Simulation summary

Within r2SCAN+rVV10, tricarbonyl(trimethylenemethane)ruthenium adsorbed on a full inhibitor layer of p-toluidine (bound by toluidine → C7H8N* + ½ H2; 1.9 per nm²) on bare Ru(0001) (1.57 nm² cell) (remark: it binds more strongly between the inhibitors) is found to have a shortest distance from the molecule's O to an inhibitor's H of 2.51 angstrom, a height of the precursor's Ru relative to the undisturbed layer's topmost non-H atom of 2.8 angstrom and a Bader net charge of the adsorbate of -0.03 e.
Within r2SCAN+rVV10, dicarbonyl(cyclopentadienyl)(ethyl)ruthenium adsorbed on a full inhibitor layer of butanethiol (bound by BuSH → C4H9S* + ½ H2; 5.6 per nm²) on clean TiN(100) (1.78 nm² cell) (remark: its electronic state is in doubt; the reference layer relaxed to a lower form) is found to have a shortest distance from the molecule's O to an inhibitor's H of 2.54 angstrom, a height of the precursor's Ru relative to the undisturbed layer's topmost non-H atom of 3.7 angstrom and a Bader net charge of the adsorbate of -0.01 e.